Formula	Space group	Case	Method	Remark	Result
ordered Si0.5Sn0.375Ge0.125	P-43m, cubic	-	r2SCAN	-	lattice constant a 5.899 Å
ordered Hg0.4Zn0.6Se	Cm, monoclinic	-	HSE06	-	lattice constant a 7.221 Å; lattice constant b 20.78 Å; lattice constant c 4.148 Å
Sc2SnAs	R-3m, rhombohedral	titanium dopant on a scandium site, 1 of 14 replaced	r2SCAN	-	lattice constant a 3.776 Å; lattice constant c 21.83 Å; mean distance from the doped site to its 3 nearest neighbours 2.517 Å; change in volume per atom -1.157 %
MgTiNi4	F-43m, cubic	cobalt dopant on a nickel site, 1 of 16 replaced	r2SCAN	-	lattice constant a 6.667 Å; mean distance from the doped site to its 6 nearest neighbours 2.348 Å; change in volume per atom -0.179 %
CrAg8	I4/mmm	-	r2SCAN	-	lattice constant a 8.694 Å; lattice constant c 4.099 Å; density 9.807 g/cm³; mean distance to the nearest neighbour 2.886 Å; shortest distance between two atoms 2.881 Å
Ga4Al3P3As4	Cm, monoclinic	-	HSE06	-	lattice constant a 28.23 Å; lattice constant b 3.959 Å; lattice constant c 5.581 Å
InGaSSe	Pmn21	-	PBEsol	-	lattice constant a 3.884 Å; lattice constant b 4.525 Å; lattice constant c 10.34 Å
Ta4NbC4	I4/m, tetragonal	sulfur dopant on a carbon site, 1 of 16 replaced	r2SCAN	-	lattice constant a 7.052 Å; lattice constant c 4.499 Å; mean distance from the doped site to its 6 nearest neighbours 2.421 Å; change in volume per atom 2.234 %
SrRhNiGa2	I-4m2, tetragonal	-	r2SCAN	-	lattice constant a 4.157 Å; lattice constant c 10.79 Å; density 6.923 g/cm³; mean distance to the nearest neighbour 2.592 Å; shortest distance between two atoms 2.419 Å
ordered In1.5Al1.5N2P	P1, triclinic	-	r2SCAN	-	lattice constant a 3.506 Å; lattice constant b 5.855 Å; lattice constant c 9.420 Å
Mg9Zr3ZnCu23	P31m	-	r2SCAN	-	lattice constant a 8.582 Å; lattice constant c 8.033 Å
Li4NbFe3O12	P2, monoclinic	-	PBEsol	not the ground state	lattice constant a 4.836 Å; lattice constant b 8.083 Å; lattice constant c 4.848 Å
Ti5Ga11	P4mm, tetragonal	cadmium dopant on a gallium site (site 7 of 7), dopant: Cd, 9.09%	r2SCAN	-	lattice constant a 3.904 Å; lattice constant c 16.58 Å; mean distance from the doped site to its 12 nearest neighbours 2.905 Å; change in volume per atom 2.612 %
B8 AlP	-	-	r2SCAN	-	lattice constant a 3.594 Å; lattice constant c 5.697 Å
RhCo2Pt	I-4m2, tetragonal	-	r2SCAN	-	lattice constant a 3.723 Å; lattice constant c 7.512 Å; density 13.26 g/cm³; mean distance to the nearest neighbour 2.633 Å; shortest distance between two atoms 2.633 Å
Pt3Si	C2/m	Mn substituting for Si, 1 in 8	r2SCAN	-	lattice constant a 7.770 Å; lattice constant b 7.820 Å; lattice constant c 5.423 Å; mean distance from the doped site to its 6 nearest neighbours 2.591 Å; change in volume per atom 0.115 %